According to transition-state theory on r2SCAN+rVV10, one Ne atom in hydrogen-free silicon oxycarbide glass with 9 atomic percent carbon (simulated as Si42C10O64) (at one supercell's bottleneck, ringed by 6 Si, 1 C and 5 O atoms and centred 1.73 Å from the nearest atom of the empty host, with a closest Ne–O contact of 2.27 Å) (remark: not checked against measurements; the glass is a bond-switching model; uncertain by an order of magnitude or more; a real film may be far more permeable) has a decimal logarithm of the permeability P (mol m⁻¹ s⁻¹ Pa⁻¹) of that simulation cell in the dilute-gas limit at 25 °C of -33.1, a decimal logarithm of the permeability P (mol m⁻¹ s⁻¹ Pa⁻¹) of that simulation cell in the dilute-gas limit at 200 °C of -26.1, a decimal logarithm of the permeability P (mol m⁻¹ s⁻¹ Pa⁻¹) of that simulation cell in the dilute-gas limit at 400 °C of -22.5 and a decimal logarithm of the permeability P (mol m⁻¹ s⁻¹ Pa⁻¹) of that simulation cell in the dilute-gas limit at 900 °C of -18.9. At the transition-state theory on r2SCAN+rVV10 level, one Ar atom in a-SiN:H with 20 at.% H (Si44N62H26 model) (bottleneck of one cell, ring atoms: 7 Si and 7 N, center to nearest atom of unperturbed glass: 1.72 Å, shortest contact: 2.33 Å for Ar–H) (remark: not checked against measurements; the glass is a bond-switching model; bonds of the glass change; uncertain by an order of magnitude or more; a real film may be far more permeable) shows a decimal logarithm of the permeability P (mol m⁻¹ s⁻¹ Pa⁻¹) of that simulation cell in the dilute-gas limit at 25 °C of -68.6, a decimal logarithm of the permeability P (mol m⁻¹ s⁻¹ Pa⁻¹) of that simulation cell in the dilute-gas limit at 200 °C of -48.6 and a decimal logarithm of the permeability P (mol m⁻¹ s⁻¹ Pa⁻¹) of that simulation cell in the dilute-gas limit at 400 °C of -38.4.